Computed values

* indium zinc oxide (amorphous, 1 In per 2 Zn), Zn atom (bonded to 5 O; 3.56 Å from the defect) at interstitial H (charge -1; as H on metal; nearest metals Zn at 1.6 Å, Zn at 1.9 Å, In at 2.2 Å, Zn at 3.0 Å and In at 3.4 Å): HSE06 on r2SCAN geometries (remark: such values missed their lab check; a learned potential made the glass; usually not the lowest form at this charge) quadrupole coupling C_Q of ⁶⁷Zn -10.9 MHz
* indium zinc oxide (amorphous, 1 In per 5 Zn), Zn atom (bonded to 4 O; 2.31 Å from the defect) at an O vacancy holding one H (charge +1; as H on metal; the missing O was bonded to 4 Zn; nearest metals Zn at 1.9 Å, Zn at 2.0 Å, Zn at 2.2 Å, Zn at 2.3 Å and Zn at 2.7 Å): LAK on r2SCAN geometries (remark: such values missed their lab check; a learned potential made the glass; the sign means little, as η is near 1) quadrupole coupling C_Q of ⁶⁷Zn -27.6 MHz
* gallium zinc oxide (amorphous, 1 Ga per 2 Zn), Zn atom (bonded to 5 O; to 4 O without the defect; 3.40 Å from the defect) at interstitial H (charge -1; as a hydroxyl; nearest metals Ga at 2.4 Å, Ga at 2.5 Å, Zn at 2.8 Å, Ga at 2.8 Å and Zn at 3.3 Å): HSE06 on r2SCAN geometries (remark: such values missed their lab check; a learned potential made the glass; it may ionize in a larger cell; metals trap two of the electrons, and in HSE06 such forms are almost never as stable as charge +1; includes a lasting rearrangement of the glass) quadrupole coupling C_Q of ⁶⁷Zn -21.3 MHz
* gallium zinc oxide (amorphous, 1 Ga per 1 Zn), Zn atom (bonded to 4 O; 2.85 Å from the defect) at interstitial H (charge -1; as a hydroxyl; nearest metals Zn at 2.3 Å, Zn at 2.4 Å, Ga at 2.6 Å, Zn at 2.9 Å and Ga at 2.9 Å): HSE06 on r2SCAN geometries (remark: such values missed their lab check; a learned potential made the glass; metals trap two of the electrons; includes a lasting rearrangement of the glass) quadrupole coupling C_Q of ⁶⁷Zn 23.6 MHz
* gallium zinc oxide (amorphous, 1 Ga per 5 Zn), Zn atom (bonded to 4 O; 3.09 Å from the defect) at interstitial H (charge -1; as a hydroxyl; nearest metals Zn at 2.4 Å, Ga at 2.4 Å, Zn at 2.5 Å, Zn at 2.7 Å and Zn at 2.7 Å): r²SCAN (remark: such values missed their lab check; a learned potential made the glass; metals trap two of the electrons, and in HSE06 such forms are almost never as stable as charge +1; includes a lasting rearrangement of the glass) quadrupole coupling C_Q of ⁶⁷Zn 25.1 MHz, field-gradient asymmetry η 0.79
* indium zinc oxide (amorphous, 1 In per 3 Zn), Zn atom (bonded to 4 O; to 5 O without the defect; 2.28 Å from the defect) at an O vacancy (charge +2; the missing O was bonded to 1 In and 3 Zn; nearest metals Zn at 2.3 Å, In at 2.3 Å, Zn at 2.6 Å, Zn at 2.7 Å and Zn at 2.7 Å): HSE06 on r2SCAN geometries (remark: such values missed their lab check; a learned potential made the glass) quadrupole coupling C_Q of ⁶⁷Zn 15.7 MHz